First-principles data

PBEsol+DMFT predicts that a substitutional Si impurity at the Ge site (Si_Ge) in trigonal Al3PdZr3Ge2 (P31m, no. 157) (1 out of 6) has a largest lasting moment of a d shell in the paramagnet of 0.000 μB and a largest instantaneous moment of a d shell of 0.734 μB.
HSE06 hybrid DFT predicts that Ta2WMoP4 (P-6m2) (remark: doubtful: it includes the strain energy of another functional's geometry) has a formation energy of -0.81 eV/atom.
DFT (PBEsol) gives orthorhombic Al3CuInMg2Ge2 (Amm2, no. 38) a calculated band gap of 0.00 eV.
r2SCAN meta-GGA gives the (010) surface plane of orthorhombic RuMo2Nb3 (Cmmm, no. 65) (film thickness 6.7 Å) a surface energy of 2.73 J/m2.
r2SCAN+rVV10 gives tetragonal CuCo2Mo (I4/mmm, no. 139) a density of states within about 0.4 eV of the Fermi level of 0.666 states/eV per atom.
DFT (PBEsol) predicts that a neutral vacancy on the Ge sublattice (V_Ge) in orthorhombic HfGeO4 (Cmmm, no. 65) (24-atom simulation cell) has a calculated widest gap near the Fermi level of 2.634 eV and a calculated gap between filled and empty levels of 0.094 eV.
DFT (PBEsol) gives tetragonal MnZrGe (I4/mmm, no. 139) a lowest optical phonon at the zone centre (negative if imaginary) of 118.4 cm⁻¹.
r2SCAN meta-GGA predicts that a substitutional Sb impurity at the Se site (Sb_Se) (next to 1 Cu) in orthorhombic CuLa2CsSe4 (Cmcm, no. 63) (1 out of 16) has a net spin moment of the cell of 1 μB and a largest spin moment on one atom of 0.226 μB.
r2SCAN+D3(BJ)-ATM gives a neutral Se self-interstitial (Se_i) in orthorhombic PdRb2Se2 (Immm, no. 71) (35-atom host supercell, chemical potentials taken from the elemental phases) a formation energy of 0.80 eV.
PBEsol+DMFT gives rhombohedral OsRuBa6N6O (R3, no. 146) a largest lasting moment of a d shell in the paramagnet of 0.754 μB and a largest instantaneous moment of a d shell of 1.668 μB.
HSE06 hybrid DFT predicts that the (100) surface of RbCrI3 (C2/m) (13.6 Å film) (remark: doubtful: the cell's symmetry or starting geometry may have kept it from a lower structure) has an ionization potential of 4.69 eV.
N12 gives the (11-20) surface plane of rhombohedral ordered Ta0.5Nb0.5C (R3m, no. 160) (film thickness 9.3 Å) a work function of 3.59 eV.